According to DFT (r2SCAN), Zn8Pd7 (space group #71) has a density ρ of 10.09 g/cm³, a decomposition energy (negative if stable) of 7 meV atom⁻¹, an E_coh per atom of 3.26 eV atom⁻¹ and a DOS at EF of 0.22 per eV per atom.

According to DFT (r2SCAN), the (110) surface of ZnBe3Se4 (space group P-43m) has a surface energy per unit area of 0.5 J/m^2.

According to Boltzmann equation in r2SCAN+U, Mo3Zn2O8 (space group #186) (temperature: 300) has a directionally averaged κL at room temperature (BTE, r2SCAN+U) of 9.92 W/(m K), a smallest eigenvalue of the κ_lat tensor (r2SCAN+U, T = 300 K) of 7.07 W/(m K), a κL,max/κL,min (r2SCAN+U, 300 K) of 1.6, a mean fractional phonon linewidth ⟨Γ/ω⟩ at room temperature from r²SCAN+U of 1.3 % and a relative contribution of phonon coherences to the lattice thermal conductivity at room temperature (BTE, r2SCAN+U) of 3.00 %.

At the DFT (r2SCAN) level, Ni4La3P4 (space group #71) shows a minimum over directions of the phonon-limited resistivity ρ at room temperature (r2SCAN, with SOC correction if any) of 80.01 μΩ cm.

According to hybrid DFT (HSE06), Ba4IrO6 (space group R-3c) has a theoretical Eg^dir of 1.56 eV.

According to r2SCAN+rVV10, ZrTeSe2 (space group #62) has a density ρ of 6.08 g/cm³, a decomposition energy (negative if stable) of 46 meV atom⁻¹ and an E_coh per atom of 4.60 eV atom⁻¹.

At the DFT (r2SCAN) level, Hf2Sc4Si6O19N2 (space group #12) shows an enthalpy of formation of -3.2 eV atom⁻¹.

According to Slack's formula on r2SCAN's elastic constants, MnMgTeO6 (space group #102) has a κ_lat at room temperature from Slack's equation of 14.6 W/(m K).

At the AMSET without the carriers' screening of phonons (r2SCAN's bands fitted to HSE06's, with spin-orbit coupling) level, AlGaAuCuTe4 (space group #82) (temperature: 600, bands: hse06, carriers: holes, doping: 19) shows an AMSET-predicted Seebeck coefficient α at nh = 10¹⁹ cm⁻³ and T = 600 K of 365 μV K⁻¹, a (S²σ)_max for hole doping (AMSET, T = 600 K) of 23.4 μW/(cm K²), a (S²σ)_max for hole doping along the highest-PF axis (AMSET, T = 600 K) of 23.8 μW/(cm K²), a p-type power factor anisotropy at 600 K (AMSET, best-axis peak over worst-axis value at the same doping) of 1.1 and a dimensionless figure of merit at 600 K, optimized over hole concentration, for an assumed phonon thermal conductivity of 0.84.

According to r2SCAN+U, CuSr2O2F2 (space group #139) has a modulus of rigidity of 52 GPa and a modulus of elasticity in tension of 134 GPa.

At the HSE06, on the structure from r2SCAN, of the electrons alone, at long wavelengths level, Ti4La2O11 (space group #161) shows a HSE06 birefringence of 0.079 and a n_HSE06 of 2.315.

At the r2SCAN+rVV10 level, NbErSr2O6 (space group #12) (no spin) shows a modulus of rigidity of 73.6 GPa and a modulus of elasticity in tension of 191 GPa.

At the DFT (r2SCAN) level, ZrInF5 (space group #64) shows a density ρ of 4.73 g/cm³, a decomposition energy (negative if stable) of 15 meV atom⁻¹ and an E_coh per atom of 5.20 eV atom⁻¹.

According to DD-RSH-CAM with spin-orbit coupling, PaSr2P3 (space group #12) has a theoretical lowest direct band-to-band transition energy minus band gap in DD-RSH-CAM of 0.16 eV.

At the DFT (r2SCAN) level, Sn3Pt2Sb(221) (space group #224) shows a surface energy per unit area of 0.5 J/m^2.

At the DFT (r2SCAN) level, Sc2Ag3RbTe5 (space group #63) shows a density ρ of 5.84 g/cm³, a decomposition energy (negative if stable) of 22 meV atom⁻¹ and an E_coh per atom of 3.51 eV atom⁻¹.

At the r2SCAN+rVV10 level, Pr4As3 (space group #220) shows an average volume per atom of 27 A^3/atom.

According to DFT (r2SCAN), half-Heusler TaCoSn (space group F-43m) has a modulus of rigidity of 96 GPa and a modulus of elasticity in tension of 243 GPa.

According to DD-r2SCANH, Al2MgSiN4 (space group #31) has an Eg^dir − Eg (DD-r2SCANH) of 0.13 eV.

According to hybrid DFT (HSE06), CdBa3Te5 (space group #176) has a theoretical energy band gap of 0.6 eV.

According to DFT (r2SCAN), ZrAl3MgN5 (space group #160) has a density ρ of 4.04 g/cm³, a decomposition energy (negative if stable) of 74 meV atom⁻¹ and an E_coh per atom of 5.76 eV atom⁻¹.

At the G₀W₀@r2SCAN (with r2SCAN's spin-orbit coupling added) level, BiAcO4 (space group #36) shows a theoretical lowest direct G₀W₀ quasiparticle gap including SOC of 2.50 eV and a theoretical G0W0+SOC direct–fundamental gap difference of 0.08 eV.

According to DFT (r2SCAN), Ta2Sr3O8 (space group #15) has a κ_lat along the a axis at room temperature from the phonon Boltzmann equation in r2SCAN of 3.96 W/(m K), a b-axis lattice thermal conductivity at room temperature from the Boltzmann transport equation with r2SCAN of 3.59 W/(m K), a c-axis κ_lat at room temperature from first-principles Boltzmann transport (r²SCAN) of 4.44 W/(m K), a phonon mean-free-path at a normalised accumulated thermal conductivity of 0.5 at room temperature (Peierls–Boltzmann equation, r²SCAN) of 55.8 nm, a κL (avg., isotopically pure, 300 K, r2SCAN-BTE) of 3.99 W/(m K) and a r2SCAN BTE 4ph share of heat-carrying phonon scattering at room temperature of 4.0 %.

At the hybrid DFT (HSE06) level, Sn17Hg2 (space group #227) shows a theoretical Eg^dir of 1.34 eV.

At the DFT (LDA) level, ZnPd3(101) (space group #123) shows a vacuum work function of 5.1 eV.

At the r2SCAN+U level, iron orthoniobate (space group #113) shows a modulus of rigidity of 99 GPa and a modulus of elasticity in tension of 258 GPa.

At the r2SCANh level, TiPtSi (space group F-43m) shows a magnetic moment per atom of 0.0 μB per atom.

According to DFT (r2SCAN), BeCa2Si3(10-11) (space group #191) has a surface energy per unit area of 1.1 J/m^2.

According to r2SCAN+rVV10, the (320) surface of HgBeTe2 (space group Pna21) has a surface energy per unit area of 0.3 J/m^2.

According to DFT (r2SCAN), Al3B8 (space group #191) has a magnetic moment per atom of 0.0 μB per atom.

According to r2SCAN+rVV10, SnTl2Sb3O12 (space group #149) has a density ρ of 7.58 g/cm³, a decomposition energy (negative if stable) of 44 meV atom⁻¹, an E_coh per atom of 4.26 eV atom⁻¹ and a DOS at EF of 0.14 per eV per atom.

According to DFT (r2SCAN), YCa2Sr6O9 (space group #148) has a r2SCAN resistivity of a square wire of width 8 nm at room temperature, including any spin-orbit correction of 79.8 μΩ cm, a Drude relaxation time at room temperature (r2SCAN, with any spin-orbit correction) of 20.4 fs, a phonon contribution to the resistivity at 77 K from Ziman's formula with the r2SCAN functional and any spin-orbit coupling (SOC) correction of 2.21 μΩ cm, an unscreened plasma frequency (r2SCAN, spin-orbit corrected where applicable) of 2.71 eV, a relative temperature coefficient of the electron-phonon resistivity, d(ln ρ)/dT, at room temperature of 0.431 % per K and a maximum-to-minimum directional resistivity ratio from r2SCAN with any spin-orbit coupling correction of 1.01.